First-principles data

fourth transition state in the aqueous cleavage of the Si-Si bond of SiH(SiH3)2-SiH3 (a cluster model of silicon) by F⁻, 4 further explicit waters, etchant at 1 mol/L, associative path; at this point: H transfer; B3LYP-D4/C-PCM; Si-Si distance (bond to the leaving group): 4.231 Å; magnitude of the imaginary frequency: 908 cm-1
the third transition state in the aqueous cleavage of the Si-Si bond of Si(OH)F-Si on an edge of a ten-atom cage cut from silicon and capped with H, as on a (100) face (a cluster model of silicon) by acid hydrolysis with H3O⁺, 3 further explicit waters, etchant at 1 mol/L, associative path; at this point: Si-Si breaks; B3LYP-D4/C-PCM; Si-Si distance (bond to the leaving group): 3.632 Å; magnitude of the imaginary frequency: 54 cm-1
third intermediate in the aqueous cleavage of the Si-Si bond of SiH2(SiH3)-SiH3 (a cluster model of silicon) by HF2⁻, 6 further explicit waters, etchant at 1 mol/L, associative path; at this point: with the bond broken and a new group on the center; B3LYP-D4/C-PCM; Si-Si distance (bond to the leaving group): 4.638 Å
first intermediate in the aqueous cleavage of the Si-Si bond of SiHF-Si on an edge of a ten-atom cage cut from silicon and capped with H, as on a (100) face (a cluster model of silicon) by F⁻ with NH4⁺, 3 further explicit waters, etchant at 1 mol/L, its parts already together, associative path; at this point: adduct; B3LYP-D4/C-PCM; Si-Si distance (bond to the leaving group): 2.359 Å
the transition state of the gas-phase oxidative addition IrH(PF3)3 + Si2H6 → IrH(SiH3)2(PF3)3, singlet path; ωB97X-D3(BJ); Si-Si distance (breaking bond): 2.37 Å; Si-Si Mayer bond order (breaking bond): 0.90; Ir-Si distance (shorter forming bond): 3.02 Å; Ir-Si Mayer bond order (shorter forming bond): 0.16; Ir-Si distance (longer forming bond): 3.08 Å; Ir-Si Mayer bond order (longer forming bond): 0.11